HfCp2Me2 adsorbed on W(110), with half a layer of O in threefold hollows (2×1), coverage 0.88 per nm², reacted: split into HfC11H13 (on O) and CH3 (on W), 1 Hf-C bond opened / vdW-DF2 (remark: not checked against measurements; other products may be lower) / reactive adsorption energy from the gas (negative if exothermic): -1.34 eV
ZnEt2 adsorbed on fluorinated bixbyite In2O3(111), with 10.1 F per nm², coverage 0.56 per nm², reacted: split into ZnC2H5 (on F) and C2H5 (on O), 1 Zn-C bond opened / r²SCAN+rVV10 (remark: not checked against measurements; electrons probably enter the slab's conduction band, so it's sensitive to the cell and method; one of several forms of this termination; other products may be lower) / reactive adsorption energy from the gas (negative if exothermic): -2.03 eV
HBr adsorbed on the clean β-Ga2O3(010) surface, coverage 0.73 per nm², reacted: split into Br (on Ga) and H (on O), 1 Br-H bond opened / r²SCAN+rVV10 (remark: not checked against measurements; the surface is metastable, as it has a lower form; other products may be lower) / reactive adsorption energy from the gas (negative if exothermic): -2.92 eV
BuPO3H2 adsorbed on amorphous HfO2 with 6.7 OH per nm², coverage 0.42 per nm², reacted: split into C4H10PO3 (on Hf) and H (on O), 1 O-H bond opened / ωB97M-V//r²SCAN+rVV10 (remark: not checked against measurements; one small patch, and a learned potential made the glass; other products may be lower) / reactive adsorption energy from the gas (negative if exothermic): -2.66 eV
F2 on Si(100)-(2×1) with each dimer atom capped by a single F, coverage 0.85 per nm², reacted: split into 2 × F (on Si), 1 F-F bond opened / RPBE-D3//r²SCAN+rVV10 (remark: not checked against measurements; other products may be lower) / reactive adsorption energy from the gas (negative if exothermic): -7.62 eV
HBr on hydroxylated α-Al2O3(0001) with 15.3 bridging OH per nm², coverage 0.73 per nm², reacted: split into Br (unbound) and H (on O), 1 Br-H bond opened / rev-vdW-DF2//r²SCAN+rVV10 (remark: not checked against measurements; other products may be lower) / reactive adsorption energy from the gas (negative if exothermic): -1.09 eV
atomic F adsorbed on amorphous SiO2 with 2.1 OSiMe3 and 2.1 OH per nm², coverage 0.69 per nm², reacted: on 1 Si, CH3 came loose from the slab, and in the surface 1 Si-C bond opened / r²SCAN+rVV10 (remark: not checked against measurements; one small patch, and a learned potential made the glass; the surface is metastable, as it has a lower form; other products may be lower) / reactive adsorption energy from the gas (negative if exothermic): -3.28 eV
Si2Cl6 on the 0.5 ML threefold-O (2×1) precovered Mo(110) surface, coverage 0.89 per nm², reacted: split into Si2Cl4 (on O) and 2 × Cl (on Mo), 2 Si-Cl bonds opened / r²SCAN+rVV10 (remark: not checked against measurements; other products may be lower) / reactive adsorption energy from the gas (negative if exothermic): -3.41 eV
ZrCp(NMe2)3 adsorbed on bare AlN(10-10), coverage 0.59 per nm², reacted: split into ZrC9H17N2 (on Al and N) and C2H6N (on Al), 1 Zr-N bond opened / ωB97M-V//r²SCAN+rVV10 (remark: not checked against measurements; other products may be lower) / reactive adsorption energy from the gas (negative if exothermic): -5.72 eV
trisilylamine adsorbed on bare RuAl(110), coverage 1.00 per nm², reacted: split into Si3NH4 (on Al and Ru) and 5 × H (on Ru), 5 Si-H bonds opened / r²SCAN+rVV10 (remark: this method missed its lab check) / reactive adsorption energy from the gas (negative if exothermic): -7.21 eV
EtSH adsorbed on bare bixbyite Y2O3(111), coverage 0.52 per nm², reacted: split into C2H5S (on Y) and H (on O), 1 S-H bond opened / RPBE-D3//r²SCAN+rVV10 (remark: not checked against measurements; other products may be lower) / reactive adsorption energy from the gas (negative if exothermic): -2.32 eV
HBr adsorbed on Ir(111), with a quarter layer of O in fcc hollows (2×2), coverage 0.98 per nm², reacted: split into Br (on Ir) and H (on O), 1 Br-H bond opened / vdW-DF2 (remark: not checked against measurements; other products may be lower) / reactive adsorption energy from the gas (negative if exothermic): -0.90 eV
HF adsorbed on a clean amorphous InGaZnO4 surface, coverage 0.86 per nm², reacted: split into F (on In and Zn) and H (on O), 1 F-H bond opened / HSE06-D3//r²SCAN+rVV10 (remark: not checked against measurements; one small patch, and a learned potential made the glass; other products may be lower) / reactive adsorption energy from the gas (negative if exothermic): -1.66 eV
SiH3(NiPr2) adsorbed on hydroxylated rutile SnO2(110), with 4.7 terminal OH and 4.7 bridging OH per nm², coverage 0.78 per nm², reacted: split into SiC6H16N (on O) and H (on O), 1 Si-H bond opened / rev-vdW-DF2//r²SCAN+rVV10 (remark: not checked against measurements; electrons probably enter the slab's conduction band, so it's sensitive to the cell and method; depends on the slab's thickness; other products may be lower) / reactive adsorption energy from the gas (negative if exothermic): -1.64 eV
TiBr4 on θ = 0.25 ML O (hcp hollows, 2×2) on Ru(0001), coverage 0.99 per nm², reacted: split into TiBr3 (on O and Ru) and Br (on Ru), 1 Br-Ti bond opened / r²SCAN+rVV10 (remark: not checked against measurements; other products may be lower) / reactive adsorption energy from the gas (negative if exothermic): -3.64 eV
CF adsorbate on a bare germanium (100) substrate, p(2×2) buckled-dimer surface, coverage 0.78 per nm², reacted: its C on 2 Ge, inserted into a surface bond, and in the surface 1 Ge-Ge bond opened / HSE06-D3//r²SCAN+rVV10 (remark: the same calculation in r2SCAN+rVV10 missed its lab check; other products may be lower) / reactive adsorption energy from the gas (negative if exothermic): -2.64 eV
H2O2 on an otherwise clean Rh(111) surface, coverage 1.01 per nm², reacted: split into O (on Rh) and OH2 (on Rh), 1 O-O and 1 O-H bonds opened and 1 O-H bond formed / RPBE (remark: the same calculation in r2SCAN+rVV10 missed its lab check; other products may be lower) / reactive adsorption energy from the gas (negative if exothermic): -2.93 eV
ZnEt2 adsorbed on bare rutile TiO2(110), coverage 0.87 per nm², reacted: split into ZnC2H5 (on O) and C2H5 (on Ti), 1 Zn-C bond opened / r²SCAN+rVV10 (remark: not checked against measurements; depends on the slab's thickness; other products may be lower) / reactive adsorption energy from the gas (negative if exothermic): -1.47 eV
GaMe3 adsorbed on bare Cu2O(111), coverage 0.81 per nm², reacted: split into GaC2H6 (on O) and CH3O (with O from the surface, unbound), 1 Ga-C bond opened / ωB97M-V//r²SCAN+rVV10 (remark: not checked against measurements; other products may be lower) / reactive adsorption energy from the gas (negative if exothermic): -2.10 eV
CO adsorbed on hydroxylated wurtzite ZnO(10-10), with 3.0 terminal OH, 3.0 bridging OH and 3.0 H2O per nm², coverage 0.75 per nm², reacted: CHO2 (with OH from the surface, on Zn) / HSE06-D3//r²SCAN+rVV10 (remark: not checked against measurements; other products may be lower) / reactive adsorption energy from the gas (negative if exothermic): -0.34 eV
acetic acid adsorbed on bare Ta(110), coverage 0.81 per nm², reacted: split into C2H3O (on Ta) and OH (on Ta), 1 C-O bond opened / vdW-DF2 (remark: the same calculation in r2SCAN+rVV10 missed its lab check; other products may be lower) / reactive adsorption energy from the gas (negative if exothermic): -3.61 eV
1,3-dimethylimidazol-2-ylidene adsorbed on 4H-SiC(0001), with one OH on each top Si atom, coverage 1.02 per nm², reacted: C5H9N2 (with H from the surface, unbound) / rev-vdW-DF2//r²SCAN+rVV10 (remark: not checked against measurements; an idealized termination; other products may be lower) / reactive adsorption energy from the gas (negative if exothermic): -0.95 eV
OH on a GaN(0001) slab with NH2 on three out of four top Ga atoms and NH3 on the others, coverage 0.95 per nm², reacted: OH2 (with H from the surface, unbound) / rev-vdW-DF2//r²SCAN+rVV10 (remark: not checked against measurements; the slab has an unscreened polarization field; other products may be lower) / reactive adsorption energy from the gas (negative if exothermic): -1.16 eV
O3/β-Si3N4(0001) with 6.0 NH2 and 6.0 NH per nm², coverage 0.67 per nm², reacted: split into O2 (on Si) and NOH2 (with NH2 from the surface, unbound), 1 O-O bond opened / rev-vdW-DF2//r²SCAN+rVV10 (remark: not checked against measurements; other products may be lower) / reactive adsorption energy from the gas (negative if exothermic): -1.44 eV
CF adsorbed on TiN(111), with a full layer of NH in the places of the next N, coverage 1.08 per nm², reacted: split into CHN (with NH from the surface, unbound) and F (on Ti), 1 C-F bond opened / rev-vdW-DF2 (remark: not checked against measurements; an idealized termination; other products may be lower) / reactive adsorption energy from the gas (negative if exothermic): -4.24 eV
Al(NMe2)3 adsorbed on Si0.5Ge0.5(100)-(2×1), with one H on each dimer atom, coverage 0.82 per nm², reacted: 1 of its N on 1 Si, its Al on 1 Ge, inserted into a surface bond, and in the surface 1 Ge-Si bond opened / HSE06-D3//r²SCAN+rVV10 (remark: not checked against measurements; one random arrangement of the alloy; counts from the monomer, though the vapour can be largely dimers; other products may be lower) / reactive adsorption energy from the gas (negative if exothermic): -1.13 eV
Si2H6 on an otherwise clean Ti(0001) surface, coverage 0.84 per nm², reacted: split into Si2H2 (on Ti) and 4 × H (on Ti), 4 Si-H bonds opened / vdW-DF2 (remark: the same calculation in r2SCAN+rVV10 missed its lab check) / reactive adsorption energy from the gas (negative if exothermic): -5.51 eV
HfCp2Cl2 adsorbed on bare θ-TaN(0001), ending in Ta, coverage 1.12 per nm², reacted: split into HfC10H10Cl (on Ta) and Cl (on Ta), 1 Hf-Cl bond opened / rev-vdW-DF2 (remark: the same calculation in r2SCAN+rVV10 missed its lab check; the surface is metastable, as it has a lower form; other products may be lower) / reactive adsorption energy from the gas (negative if exothermic): -4.23 eV
NF3 adsorbed on bare NiAl(110), coverage 1.08 per nm², reacted: split into N (on Al and Ni) and 3 × F (on Al), 3 F-N bonds opened / r²SCAN+rVV10 (remark: this method missed its lab check; other products may be lower) / reactive adsorption energy from the gas (negative if exothermic): -10.69 eV
TiCl4/m-ZrO2(001) (clean surface), coverage 0.93 per nm², reacted: split into TiCl3 (on O and Zr) and Cl (on Zr), 1 Ti-Cl bond opened / ωB97M-V//r²SCAN+rVV10 (remark: not checked against measurements; the surface is metastable, as it has a lower form; other products may be lower) / reactive adsorption energy from the gas (negative if exothermic): -4.34 eV
HCl adsorbed on bare Cu(100), coverage 0.99 per nm², reacted: split into Cl (on Cu) and H (on Cu), 1 Cl-H bond opened / vdW-DF2 (remark: the same calculation in r2SCAN+rVV10 missed its lab check; other products may be lower) / reactive adsorption energy from the gas (negative if exothermic): -1.01 eV